Q: What does r²SCAN give for Nb2Ba2O7(010) in Cmc2_1 (O-terminated, with BaO beneath, from the bulk band edges)?
A: The IP is 6.85 eV.